{"compound": "magnesium beryllium sulfide (MgBe2S3)", "space_group": "Cc", "method": "HSE", "E_form [eV per atom]": -1.3}
{"compound": "Ni-Pt-Al compound Ni3Pt4Al", "space_group": "I4/mmm", "system": "spin-unpolarized", "method": "r²SCAN", "E_form [eV per atom]": -0.4}
{"compound": "Nb5Se2", "space_group": "I4/mmm", "method": "r2SCAN+D4", "E_form [eV per atom]": -0.5}
{"compound": "calcium platinum silicide (CaPt3Si2)", "space_group": "C2/m", "method": "r²SCAN", "E_form [eV per atom]": -1.0}